Computed values

LDA gives SnPb$_3$O [Pm-3m, cubic] a calculated band gap of 0.00 eV. r²SCAN predicts that GaCoRuTa [F-43m, cubic] has a magnetization M of 0.25 μB/atom.